Formula & Space group & Case & Method & Remark & Ionization energy [eV] & lab value \\
\hline
ScSbS$_{2}$Te & - & ultrathin sheet & DFT (LDA) & doubtful & 6.36 & - \\
tetragonal PbSnSe$_{2}$ (100) & P4/nmm, tetragonal & 6.5 Å thick film & DFT (LDA) & - & 4.81 & - \\
ordered GeTe$_{0.25}$Se$_{0.75}$ & - & ultrathin sheet & DFT (r2SCAN) & doubtful: it relaxed to a cell whose proportions differ from the given one's by over 8% & 4.72 & - \\
ordered GaSe$_{0.5}$S$_{0.5}$ & - & ultrathin sheet & DFT-PBEsol & - & 6.02 & - \\
CdSe & - & film with its surfaces parallel to the (10$\bar{1}$0) planes, ~11 Å thick & BLYP & - & 5.41 & - \\
trigonal WSSe & P3m1, trigonal & ultrathin sheet, 2 monolayers & DFT-PBEsol & doubtful & 5.71 & - \\
A-type Lu$_{2}$O$_{3}$ (0001) & P$\bar{3}$m1, trigonal & 17.3 Å thick film & DFT (r2SCAN) & - & 6.93 & - \\
ZnWO4 & P2/c & (001) surface, 10.0 Å film & HSE06@PBE & - & 9.03 & - \\
ordered Mg$_{0.5}$Zn$_{0.5}$O & - & film with its surfaces parallel to the (11$\bar{2}$0) planes, ≈8-Å-thick layer, film plane {110} in the underlying cubic frame, outermost Mg exchanged for Sn & r2SCAN+rVV10 & - & 5.59 & - \\
α-quartz SiO$_{2}$ (0001) & P3$_{2}$21, trigonal & 11.0 Å thick film & HSE06@PBE & - & 9.76 & SiO2 (amorphous): ionisation energy 9.4 eV \\
2H-PbI$_{2}$ & - & ultrathin sheet, 3 monolayers & rVV10 & - & 6.25 & - \\
trigonal Ga$_{2}$AlAsSb$_{2}$ (11$\bar{2}$0) & P3m1, trigonal & 4.2 Å thick film & SCAN & - & 5.24 & - \\
zinc-blende HgS (110) & - & 6.2 Å thick film & hybrid DFT (HSE06) & - & 6.07 & HgS (phase not stated): ionisation energy 5.9 eV (photoelectric threshold) \\
c-BN (110) & - & 3.8 Å thick film & PBE0@PBE & - & 7.53 & - \\
orthorhombic Si$_{2}$CGe (100) & Pmn2$_{1}$, orthorhombic & 8.1 Å thick film & DFT-PBE & - & 4.97 & - \\
orthorhombic TiCrO$_{4}$ (100) & Pmn2$_{1}$, orthorhombic & 4.4 Å thick film & DFT (r2SCAN) & - & 5.39 & - \\